r²SCAN predicts that the (10-10) surface of Ba3Sc2IrO9 [P-3m1] has a surface energy of 1.29 J/m².